ωB97X-D3(BJ) run on complex formed between IrH(PF3)4 and CH3 prior to the gas-phase abstraction yielding Ir(PF3)4 and CH4, doublet finished: d(Ir–H) for the bond broken by the reaction = 1.63 Å, Mayer bond order of the Ir–H bond broken in the reaction = 0.71, C–H distance (bond formed in the reaction) = 2.63 Å, Mayer bond order of the C–H bond formed in the reaction = 0.00